First-principles data

crystal & case & method & remark & result \\
\hline
amorphous HfO$_2$ surface with an OH density of 6.7 nm⁻² & reaction O-[C3H7Cl2Si]* + Hf(NMe2)4 → O-Hf(NMe2)3* + [C3H7Cl2Si]NMe2* (Hf(NMe2)4 = tetrakis(dimethylamido)hafnium) at a full inhibitor layer of trichloro(propyl)silane (bound by Si(nPr)Cl3 + H* → SiC3H7Cl2* + HCl; 2.5 per nm²), less one molecule per cell,, 1.19 nm² supercell & r2SCAN+rVV10 & not checked against measurements; one patch of a glass that a learned potential made & ΔE$_r$ for forming the adsorbed products from the non-interacting reactants -0.92 eV \\
CH$_2$CHCHCHCCH_ads → CHCHCHCHCCH_ads + H_ads on aluminum-terminated theta-phase CuAl$_2$(001) & - & RPBE//rev-vdW-DF2 & not checked against measurements & ΔE$_r$ (each adsorbed species calculated separately) -0.02 eV \\
the reaction chd* → cyclo[CH2CHCHCHCHCH]* + H* on Ru(0001) & chd: 1,3-cyclohexadiene & optB88-vdW//rev-vdW-DF2 & not checked against measurements & ΔE$_r$ (each adsorbed species calculated separately) -0.72 eV \\
SiH$_2$(CH$_3$)$_2$(a) → SiH(CH$_3$)$_2$(a) + H(a) on the Cu(111) facet & - & r2SCAN+rVV10//rev-vdW-DF2 & not checked against measurements & ΔE$_r$ (each adsorbed species calculated separately) -0.42 eV \\
reaction Mo(NH2)* → Mo* + NH2* on Mo/N-terminated β-Mo2N(001) & - & rev-vdW-DF2 & this method puts whole depositions too far uphill & ΔE$_r$ (each adsorbed species calculated separately) 0.45 eV \\
the reaction Al(CH3CH(CH2)CH3)(N(CH3)2)* → Al(N(CH3)2)* + CH3CH(CH2)CH3* on Al/Sc-terminated Al3Sc(111) & - & r2SCAN+rVV10//rev-vdW-DF2 & this method puts whole depositions too far uphill & ΔE$_r$ (each adsorbed species calculated separately) 0.56 eV \\
CH$_3$C(O)CHCCH(ads) → CH$_2$C(O)CHCCH(ads) + H(ads) on IrAl(110) with mixed Al/Ir termination & - & rev-vdW-DF2 & not checked against measurements & ΔE$_r$ (each adsorbed species calculated separately) -0.10 eV \\
reaction HI* + Br* → HBr* + I* on Mo(110) precovered with 6.2 I per nm² & surface cell area 1.12 nm² & rev-vdW-DF2 & not checked against measurements & ΔE$_r$ (each adsorbed species calculated separately) -0.02 eV \\
amorphous carbon-doped silicon oxide (SiCOH) with a methyl/Si molar ratio of two thirds (represented by Si$_{27}$C$_{18}$O$_{45}$H$_{54}$) & reaction Si-O + HCl → Si-Cl + H-O of one molecule with one Si-O bond, r(Si–O) = 1.64 Å, θ(Si–O–Si) = 140°, one bond selected for low E$_{product}$, attacked Si CN = 3 (O) + 1 (C), leaving O CN = 2 (Si) & r2SCAN+rVV10 & this method missed its lab check on reaction energies; the glass is a bond-switching model & product-state energy with the free molecule plus empty glass as the zero of energy (negative = more stable) -0.25 eV \\
reaction Ni(CH2CHCH2)(Cp)* → Ni(cyclo[CCHCHCHCH])(CH2CHCH2)* + H* on Al/Ni-terminated NiAl(110) precovered with 3.2 I per nm² & surface cell area 0.94 nm² & rev-vdW-DF2 & this method puts whole depositions too far uphill; the layer rearranges into a higher form than its reference, and a lower one may exist & ΔE$_r$ (each adsorbed species calculated separately) -0.50 eV \\
SiOCH, modeled as methylated amorphous SiO$_2$ with 2.8 Si-CH$_3$ and 1.4 OH per nm² & reaction C-H* + RuO4 → C-(RuO4·H)* at a full inhibitor layer of butylphosphonic acid (bound by BuPO3H2 + OH* → PC4H10O3* + H2O; 0.7 per nm²), 1.45 nm² supercell & ωB97M-V//r2SCAN+rVV10 & not checked against measurements; one patch of a glass that a learned potential made; the slab may have a lower form & ΔE$_r$ for forming the adsorbed products from the non-interacting reactants -2.12 eV \\
reaction Ir(MeCp)(cod)* + O* → Ir(cyclo[C(CH2)CHCHCHCH])(cod)* + OH* on Ir(111) & cod: 1,5-cyclooctadiene & rev-vdW-DF2 & this method puts whole depositions too far uphill & ΔE$_r$ (each adsorbed species calculated separately) -2.59 eV \\